Simulation summary

compound & symmetry & case & method & cell volume per atom [Å³ per atom] \\
\hline
tin tungsten oxide SnWO$_5$ & I4mm & under 6 GPa pressure & MACE-MPA-0 (machine-learned potential) & 18.2 \\